{"compound": "Re2AlGaSi2", "space_group": "I-4m2", "method": "HSEsol", "remark": "doubtful: it includes the strain energy of another functional's geometry", "energy relative to the P4mm order [meV/atom]": 3.800}